Computed values

Crystal  Method  Remark  Hf-O bond length in the transition state (breaking bond) [Å]  Absolute value of the transition-state imaginary frequency, frozen slab [cm-1]  net charge on the adsorbate at the saddle point (Bader partitioning) [e]  ZPVE correction to the forward barrier height [eV]
reaction Hf(CH3O)(MeCp)2(NH)* → Hf(MeCp)2(NH)* + CH3O* on Hf/N-terminated HfN(100)  rev-vdW-DF2  the barrier may be too low, as DFT didn't follow the whole path  3.19  44  -1.28  0.01